Formula, Symmetry, Method, Remark, Directionally averaged hole effective mass (harmonic mean) [mₑ]
In2S2BrI, Pmm2, r²SCAN+D3(BJ), doubtful, 0.609